crystal; space group; case; functional; defect formation energy [eV]
Ge2Si5; No. 1; neutral vacant Si site (site 4 of 10), 28-atom simulation cell, Si-rich chemical potentials; PBEsol; 2.7